Calculated properties

formula	symmetry	method	⟨V_Bader⟩(Fr) [Å^3]	⟨V_Bader⟩(Cu) [Å^3]	⟨V_Bader⟩(F) [Å^3]
CuFr2F8	I4/mmm	r²SCAN	39.5	6.3	14.3